Q: What does rev-vdW-DF2 give for substitutional Rh at the Ti site 4.6 Å below the Si/Ti-terminated C54-TiSi₂(131) surface (crystal axes a, b, c in order of increasing length)?
A: The perpendicular height of rhodium measured from the outermost atoms of the clean surface is -4.61 Å, the off-center displacement of Rh is 0.02 Å, the Rh–Si NN distance is 2.53 Å, the Bader charge on Rh is -0.76 e and the Δr_max (host atoms) is 0.21 Å.